Simulation summary

At the PBEsol level, TaSi2C3 (P3m1, #156) shows an average volume per atom of 11.6 Å3/atom. According to PBE, TiTa2NbC4 (Cmmm, #65) (ε_biax = +1.6% in the (001) plane) has an average volume per atom of 11.2 Å3/atom.